DFT results

SiH3CH3_ads on copper (111) / rev-vdW-DF2 / minimum adsorbate–surface Si–Cu distance 2.46 angstrom / minimum adsorbate–surface H–Cu distance 1.63 angstrom / C–H bond length in the adsorbate 1.10 angstrom / C–Si bond length in the adsorbate 1.88 angstrom / longest Si-H bond length in the adsorbate 1.65 angstrom